First-principles data

Within DFT-LDA, Zr3Co3Zn2Hg [Amm2] (remark: doubtful: it includes the strain energy of another functional's geometry) is found to have an enthalpy of mixing ΔH$_{mix}$ from the P$\bar{6}$2m end members ZrCoZn and ZrCoHg of -6.721 meV/atom.